Computed values

trigonal Ga2SeS (P3m1) by GW (G0W0@PBE) -> calculated band gap 2.08 eV
orthorhombic Cs2Sn2PtS4 (Fmmm) by r2SCAN -> calculated band gap 0.00 eV
B20 MnSi, -2.25% biaxial strain in the (001) plane by PBEsol -> calculated band gap 0.00 eV [experiment: unstrained MnSi (P213): band gap 0 eV (a metal, no gap)]
Li7Mn4IrO12 (C2) by LDA (remark: doubtful: the gap is so narrow that the bands may be crossed or inverted) -> calculated band gap 0.03 eV